First-principles data

compound & case & functional & remark & result \\
\hline
F-precovered Mo(110) (10.7 F per nm²) with adsorbed CH$_{2}$OH & A = 1.12 nm² & RPBE//rev-vdW-DF2 & the same calculation in rev-vdW-DF2 missed its lab check on clean surfaces; the layer rearranges into a higher form than its reference, and a lower one may exist; the layer has a lower arrangement that the search missed & ΔE$_{f}$ (vs. CH$_{4}$(g), H$_{2}$O(g), H$_{2}$(g)) 1.60 eV; adsorption energy penalty vs. the clean surface (positive = weaker binding) 0.27 eV \\
germanium (100) surface in the 2×1 reconstruction with one fluorine atom at each end of every dimer & etch step (*Ge)2(*GeF)GeF + HF(g) → (*Ge)2GeF2 + *GeHF (HF breaking the Ge-Ge dimer bond), in-plane cell area of 1.28 nm² & r2SCAN+rVV10 & - & Ge-F distance at the transition state (a bond that the reaction forms) 2.13 Å; Ge-H distance at the transition state (a bond that the reaction forms) 2.37 Å; fluorine–hydrogen separation in the transition state for the bond that breaks 0.97 Å; TS bond distance of the Ge–Ge bond cleaved in the reaction 3.23 Å \\
single Pt atom on freestanding pristine monolayer 1T-PtSe$_{2}$ & at its adsorption site & r2SCAN+rVV10 & this method missed its lab check & atom-to-midplane distance of the sheet 2.20 Å \\
α-aluminium oxide & averaged over crystallographic directions & PBEsol (partly with r2SCAN force constants) + Boltzmann transport (3- and 4-phonon and isotope scattering) & not checked against measurements & 300 K lattice thermal conductivity with phonon MFPs boundary-limited to 20 nm 12.7 W/m·K; 300 K lattice thermal conductivity with phonon MFPs boundary-limited to 100 nm 21.4 W/m·K; 300 K lattice thermal conductivity with phonon MFPs boundary-limited to 1000 nm 31.2 W/m·K \\
the gas-phase reaction SiH2Me2 + NH3 → SiHMe2(NH2) + H2 & - & PBE0-D3(BJ) & - & transition-state imaginary wavenumber (magnitude) 1241 cm⁻¹; N-H distance of the breaking bond at the TS 1.181 Å; Si-H distance of the breaking bond at the TS 1.927 Å; r$_{TS}$(H-H, forming) 1.178 Å; forming Si-N bond length in the transition state 1.893 Å \\
hafnon (hafnium(IV) silicate) & nitrogen at the oxygen position neighboring the oxygen vacancy, charge -1, atom: O with 1 Si at 1.64 Å and 2 Hf at 2.08 to 2.29 Å, 2.5 Å from the defect & HSE06 ΔSCF on r2SCAN geometries & such values missed their lab check & O 1s core-level shift (CLS) referenced to the ideal bulk crystal -0.69 eV \\
a free-standing (001) film of 6 cation layers cut from polar orthorhombic (Pca21) HfO2 & polar axis c, 1×2 cell, with 2 × (OH⁻ added on the positive face and H⁺ added on the negative face), doped with 1 Ta for Hf and 1 N for O per 52 Å² cell, dopants in the middle layers & LDA on r2SCAN+rVV10 geometries & not checked against measurements & solution energy (taking up monoclinic TaON and giving off monoclinic HfO2) 0.558 eV per Ta \\
GaN(0001) after 1.9 HCl per nm² adsorb on a surface having three Ga–OH and one Ga–H$_{2}$O per four top-layer Ga atoms & removal of one surface atom as NH3(g), cell area 1.05 nm² & HSE06//r2SCAN+rVV10 & not checked against measurements; a rebuilt layer, which a real surface needn't reach; an upper bound; the polar slab has an unscreened field; the starting surface has a lower form & removal energy at the easiest site found, with any ligands taken from the surface 0.94 eV \\
gas-phase reaction Ag(nacnac) → Ag + nacnac & nacnac: N,N'-dimethyl-2,4-pentanediiminato & ωB97M(2)//PBE0-D3(BJ) & not checked against measurements & enthalpy of bond dissociation at 298 K 227.2 kJ/mol \\
CF$_{3}$C(O)$_{2}$CC(CF$_{3}$)O* → CC(CF$_{3}$)O* + CF$_{3}$C(O)O* on Rh(211) & - & harmonic transition-state theory on optB88-vdW//rev-vdW-DF2 & the same calculation in rev-vdW-DF2 missed its lab check on barriers & base-10 logarithm of the forward reaction rate constant in s⁻¹ at 200 °C 10.5; base-10 logarithm of the forward reaction rate constant in s⁻¹ at 300 °C 11.0; base-10 logarithm of the forward reaction rate constant in s⁻¹ at 400 °C 11.4; base-10 logarithm of the per-site reverse rate constant in s⁻¹ at 300 °C and unit coverages -5.9 \\
bare (0001) face of ruthenium & reaction [C5H6O2]H* + Hf(NMe2)4 → [C5H6O2]Hf(NMe2)3* + HNMe2 (Hf(NMe2)4 = tetrakis(dimethylamido)hafnium) at a full inhibitor layer of acetylacetone (enol) (bound by Hacac → C5H7O2* + ½ H2; 2.5 per nm²), less one molecule per cell,, supercell area of 1.57 nm² & optB88-vdW//r2SCAN+rVV10 & not checked against measurements & final-state energy with products adsorbed, relative to reactants at infinite separation -1.86 eV \\
a-InGaZnO (In:Ga:Zn = 3:1:1) & Ga atom (neighbours O at 1.88, 1.92, 1.96 and 1.97 Å; H at 1.86 Å; nearest metal In at 3.01 Å; 1.86 Å from the defect) at an O vacancy holding one H (charge +1; as H on metal; the missing O was bonded to 3 In and 1 Ga; nearest metals Ga at 2.0 Å, In at 2.3 Å, In at 2.4 Å, In at 2.5 Å and In at 2.9 Å) & HSE06 on r2SCAN geometries & such values missed their lab check; a learned potential made the glass; the sign means little, as η is near 1 & ⁷¹Ga QCC (C_Q) -14.2 MHz; asymmetry parameter η of the electric field gradient tensor 0.92 \\